{"formula": "VTaGe4", "sg": "C2/m, No. 12", "case": "at p = 10 GPa", "xc": "r²SCAN", "largest Ge–ligand distance in the first coordination shell [Å]": 3.384, "volumetric change [%]": -5.604}
{"formula": "epsilon1-tricopper germanide", "sg": "Pmmn, No. 59", "case": "(001)-plane biaxial strain: -1.5%", "xc": "r²SCAN", "largest Ge–ligand distance in the first coordination shell [Å]": 2.691, "(001) out-of-plane strain [%]": 1.850}